Simulation summary

Calculations on ScCu2O4 (space group C2/c, #15) with Boltzmann equation in r2SCAN+U (remark: without scattering by spins) yield a lattice thermal conductivity anisotropy κ_max/κ_min at 300 K (r2SCAN+U, BTE) of 1.39, a smallest principal value of the lattice thermal conductivity tensor at 300 K from the Boltzmann transport equation with r²SCAN+U of 11.42 W/m-K and a r2SCAN+U BTE lattice thermal conductivity κ_lat at 300 K, averaged over x, y and z of 13.24 W/m-K. With Boltzmann equation in r2SCAN+U, we obtain for HfVO3 (space group Pna21) (remark: without scattering by spins) a lattice thermal conductivity anisotropy κ_max/κ_min at 300 K (r2SCAN+U, BTE) of 1.24, a smallest principal value of the lattice thermal conductivity tensor at 300 K from the Boltzmann transport equation with r²SCAN+U of 9.02 W/m-K and an average lattice thermal conductivity at 300 K (r2SCAN+U) of 10.4 W/m-K.